Simulation summary

Within r²SCAN+U, AgCuCo₂O₄ (space group R3̄m, rhombohedral) is found to have a shear modulus G of 65 GPa and a modulus of elasticity of 175 GPa. Ga8Sn3Te17 (space group P4) was studied in r²SCAN+rVV10, where its computed Kane energy parameter of the lowest vertical band-to-band transition equals 2.47 eV. Ba₂Nb₂O₇ (space group Ima2, orthorhombic) was studied in a learned potential, harmonic, on a structure that the potential relaxed and DFT didn't, where its lowest zone-center optical phonon frequency (MLIP, imaginary shown as negative) equals 45 1/cm, its MLIP highest zone-center phonon frequency without the non-analytical correction equals 854 1/cm, its lowest vibrational wavenumber among modes that double the unit cell (machine-learned force field, negative when imaginary) equals 42 1/cm, its MLIP minimum phonon frequency ω_min (negative if imaginary, otherwise 0) equals 0 1/cm, its highest phonon frequency from a machine-learned interatomic potential equals 880 1/cm and its mean phonon frequency ⟨ω⟩ (MLIP) equals 327 1/cm. Within HSE, YBi₅Ti₃MoO₁₈ (space group P1, triclinic) is found to have a computed bandgap energy of 2.89 eV.